formula, case, method, remark, M_tot (spin) for charge state -1 [μ_B], "d(C–C), shortest across the vacancy in the -1 charge state [Å]", "max. Hirshfeld spin per atom (C, q = -1) [μ_B]"
Si vacancy near the interface of nitridated SiO₂ with the polar faces of 4H-SiC, "3.2 Å into the 4H-SiC from interface 1, the Si face, (0001), of 4H-SiC against nitrided SiO2, at a site bonded to 4 C", HSE06, one site in one model, 3, 3.30, 0.54